Compound; Symmetry; System; Theory; Remark; Energy of substitution [eV]
PtTe2; P-3m1; Pb substituting for Pt, 1 in 9; r2SCAN; doubtful; 1.7